formula, space group, case, functional, remark, result
ZrTi2Ba3O9, "Cmmm, #65", -, WC, doubtful, hole mass (harmonic mean over directions) 1.271 m_e
CHfSiO6, "P1, #1", +1% biaxial strain in the (100) plane, PBE, -, hole mass (harmonic mean over directions) 2.646 m_e
ZrSnO4, C2, +1% biaxial strain in the (001) plane, LDA, doubtful, hole mass (harmonic mean over directions) 4.222 m_e
Al2In2YN5, "Cm, #8", -1% uniaxial strain along [010], PBE, -, "hole mass (harmonic mean over directions) 1.392 m_e; energy relative to the unstrained cell 0.861 meV/atom; uniaxial stress, positive in tension -1.860 GPa"
Ge8S3Se4Te, Pm, +1.5% shear strain between [001] and [010], LDA, -, hole mass (harmonic mean over directions) 0.456 m_e
ordered Sn0.5Si0.5O2, "P21/c, #14", -, PBEsol, -, hole mass (harmonic mean over directions) 1.410 m_e
Al3Nb3N8, P-6, -, PBE, -, hole mass (harmonic mean over directions) 1.398 m_e
CdAlGaS4, I-4, -2% biaxial strain in the (110) plane, PBE, -, hole mass (harmonic mean over directions) 0.499 m_e
PtHfS4, "P2/m, #10", -, PBE+D3(BJ), -, hole mass (harmonic mean over directions) 0.575 m_e; shear modulus (Hill average) 25.71 GPa; Young's modulus (Hill average) 64.00 GPa; Poisson's ratio (Hill average) 0.245
Ge2SSe, P21/m, -1.6% uniaxial strain along [100], rev-vdW-DF2, -, "hole mass (harmonic mean over directions) 0.553 m_e; energy relative to the unstrained cell 0.469 meV/atom; uniaxial stress, positive in tension -0.360 GPa"
ordered WSe1.5Te0.5, "P-3m1, #164", -, vdW-DF-C09, -, hole mass (harmonic mean over directions) 1.339 m_e
Al2GaAs2P, "Cm, #8", "+3.6% uniaxial strain along [100], other dimensions held", PBE, -, "hole mass (harmonic mean over directions) 0.198 m_e; energy relative to the unstrained cell 12.25 meV/atom; uniaxial stress, positive in tension 4.686 GPa"